Ni4PdCo [P2/m] was studied in PBEsol+DMFT, where its calculated bandgap equals 0.00 eV.

ordered Mg0.2Cd0.8Se0.4Te0.6 [I-4m2] was studied in HSE06, where its calculated bandgap equals 1.59 eV.

Within HSE06, SnGeSiO6 [P312] (-4.5% equibiaxial strain in (0001)) is found to have a calculated bandgap of 5.03 eV.

AlCuAg [Fmmm] was studied in HSEsol, where its calculated bandgap equals 0.00 eV.

Ag2SiSTe2 [Cmc21] was studied in MS2, where its calculated bandgap equals 0.78 eV.

Within WC, GaCuMo4 [I422] is found to have a calculated bandgap of 0.00 eV.

Within HSE12s, ordered Si2.5Ge1.5C [R3m] is found to have a calculated bandgap of 0.00 eV.

Al3CuRu2 [P2/m] was studied in PBEsol+DMFT, where its calculated bandgap equals 0.00 eV.

Within revPBE0, AlGaScN3 [Imm2] is found to have a calculated bandgap of 3.70 eV.

NiCoGe2Si2 [R-3m] was studied in OFR2, where its calculated bandgap equals 0.00 eV.

Within HISS, ordered In0.4Ga0.2Al0.4As [R3m] (using the In2GaAl2P5 cell parameters) is found to have a calculated bandgap of 1.72 eV.

Within HSE06, Cd3BeTe3S [Cm] is found to have a calculated bandgap of 1.85 eV.